DFT results

| Formula | Case | Functional | Remark | Result |
|---|---|---|---|---|
| amorphous ternary oxide containing indium and zinc in a mole ratio of 2 to 1 | O atom (bonded to 2 In and 2 Zn at 1.93 to 2.19 Å), defect-free, quenched sample 5 | r2SCAN | such values missed their lab check; a learned potential made the glass | C_Q(¹⁷O) -1.84 MHz; quadrupole asymmetry parameter η 0.56 |
| pristine (001) facet of m-HfO₂ | surface Hf atom (bonded to 6 O; 0.8 Å below the adsorbate-free surface's top heavy atom) beside intact adsorbed SiMe3(NHSiMe3), coverage 0.95 per nm² | PBEsol ΔSCF on r²SCAN+rVV10 geometries | its lab check passed, but had no case like this; the surface is metastable, as it has a lower form; at best metastable, as a reacted form is lower; a bond of the surface opens; less sure for a transition metal in a compound | hafnium 4f7/2 core-electron binding energy shift (ΔCEBE) from the same level in the substrate -0.23 eV |